Hg2ZnTe2S (space group Cmc21), (110) surface; r2SCAN+rVV10; surface energy: 0.29 J/m2
cubic CdF2; DD-r2SCANH with spin-orbit coupling; theoretical band gap: 7.81 eV; vs measured: band gap 8.0 eV (approximate)